compound; case; method; nearest surface Ir distance from adsorbate N [angstrom]; N–H bond distance in the adsorbate [angstrom]
NH3 adsorbed on the (111) surface of iridium precovered with 1.9 hfac per nm²; 1.61 nm² cell, hfac: hexafluoroacetylacetonate; rev-vdW-DF2; 2.13; 1.03